First-principles data

Calculations on intermetallic ScTa3Zr2 [P-62m, no. 189] with r²SCAN yield a bulk resistivity × MFP, c direction of 8.561 10⁻¹⁶ Ω m².

Calculations on VSn [P6/mmm] with r²SCAN yield a bulk resistivity × MFP, c direction of 44.96 10⁻¹⁶ Ω m².

Calculations on intermetallic Ca2ZnAl3 [R-3m, no. 166] with r²SCAN yield a bulk resistivity × MFP, c direction of 12.66 10⁻¹⁶ Ω m².

Calculations on intermetallic RhPt [P4/mmm, no. 123] with LDA yield a bulk resistivity × MFP, c direction of 3.045 10⁻¹⁶ Ω m².

Calculations on intermetallic Hf2Ru [P4/mmm, no. 123] with GGA-PBEsol yield a bulk resistivity × MFP, c direction of 17.23 10⁻¹⁶ Ω m².

With GGA-PBEsol, we obtain for intermetallic BaCaCu [P4/nmm, no. 129] (with the lattice vectors of BaCaZn) a bulk resistivity × MFP, c direction of 21.12 10⁻¹⁶ Ω m².

Calculations on Y2ZrInN (yttrium zirconium indium nitride) [P4/mmm, no. 123] with r²SCAN yield a bulk resistivity × MFP, c direction of 19.25 10⁻¹⁶ Ω m².

Calculations on AgIn2 [P4/mmm] with GGA-PBEsol yield a bulk resistivity × MFP, c direction of 12.41 10⁻¹⁶ Ω m².

Calculations on SrRuIrAs2 (strontium ruthenium iridium arsenide) [I-4m2, no. 119] with r²SCAN yield a bulk resistivity × MFP, c direction of 30.75 10⁻¹⁶ Ω m².

With r²SCAN, we obtain for Mg2Pd3Sn [P-3m1] a bulk resistivity × MFP, c direction of 10.45 10⁻¹⁶ Ω m².

With r²SCAN, we obtain for Ru3Si2 [P-3m1] a bulk resistivity × MFP, c direction of 7.521 10⁻¹⁶ Ω m².

With r²SCAN, we obtain for ordered Hf0.5Zr1.5Au [P4mm, no. 99] a bulk resistivity × MFP, c direction of 25.29 10⁻¹⁶ Ω m².

With r²SCAN, we obtain for intermetallic AgCdSn [I4mm, no. 107] a bulk resistivity × MFP, c direction of 11.03 10⁻¹⁶ Ω m².

With r²SCAN, we obtain for intermetallic Pt2Ga2Al [P-3m1, no. 164] (with the lattice vectors of Ni2Ga2Al) a bulk resistivity × MFP, c direction of 19.69 10⁻¹⁶ Ω m².

With GGA-PBEsol, we obtain for Zr2NbN3 [P-3m1] a bulk resistivity × MFP, c direction of 8.071 10⁻¹⁶ Ω m².

Calculations on Ga3Sb2 (gallium antimonide) [P-3m1, no. 164] with GGA-PBEsol yield a bulk resistivity × MFP, c direction of 17.85 10⁻¹⁶ Ω m².